r2SCAN meta-GGA gives Mg2Zr6CN7 [Fm-3m] a shear elastic modulus of 178 GPa and a Young's modulus of 428 GPa.

r²SCAN+rVV10 gives the (010) face of Cs2PdP2 [Cmcm] a VBM depth below vacuum of 1.58 eV.

r2SCAN meta-GGA predicts that LiY2Au6 [I4/mmm] (remark: with spin-orbit coupling) has an E_hull (compound itself excluded from the hull) of 63 meV/atom.

r2SCAN meta-GGA predicts that Ba2BiAlTe3Se2 [Pnma] has an average volume per atom of 34.9 Å3/atom.

r²SCAN+rVV10 gives HgTiO3 [R-3] an E_hull (compound itself excluded from the hull) of 47 meV/atom.

r²SCAN+rVV10 gives Ba11Cd6Sb12 [C2/m] a heat of formation of -1.04 eV atom⁻¹.

r2SCAN meta-GGA gives Cs4Cu2BiP [Amm2] a bulk modulus B0 of 16 GPa.

r2SCAN meta-GGA predicts that RbBa2Zr2N4F [I4/mmm] has a shear elastic modulus of 28 GPa and a Young's modulus of 75 GPa.

r2SCAN meta-GGA gives LiGeB6 [Cmce] a bulk modulus B0 of 161 GPa.

Boltzmann equation in r²SCAN+rVV10 predicts that Pb4MgSe5 [C2/m] (temperature: 300) has a r2SCAN BTE mode-averaged phonon linewidth normalized by frequency at 300 K of 8.42 %.

r2SCAN meta-GGA predicts that La3Pd8Sb4 [Fm-3m] has a heat of formation of -0.87 eV atom⁻¹.

r²SCAN+rVV10 gives Rb2PtSe2 [Immm] a density of 6.05 g/cc, an E_hull (compound itself excluded from the hull) of -93 meV/atom and a crystal binding energy relative to isolated atoms of 3.68 eV atom⁻¹.

r²SCAN+D4 gives CuSbTe3 [R3m] a heat of formation of 0.00 eV atom⁻¹.

r2SCAN meta-GGA gives CsCl-type TiFe a computed VBM–CBM gap of 0.00 eV. As measured, it has a band gap of 0 eV (CsCl type, a metal, no gap).

HSE06 hybrid DFT predicts that Ge4TeO11 [P-1] has a computed min. direct gap of 2.98 eV and a computed band gap including spin-orbit coupling of 2.94 eV.

r²SCAN+rVV10 predicts that ternary skutterudite Ge3Ir2Se3 has a density of 8.82 g/cc, an E_hull (compound itself excluded from the hull) of -76 meV/atom and a crystal binding energy relative to isolated atoms of 4.95 eV atom⁻¹. As measured, IrGe1.5Se1.5 (alloy, skutterudite-type, ordered anions, R-3) has a density of 8.89 g/cm³ (298 K, X-ray density).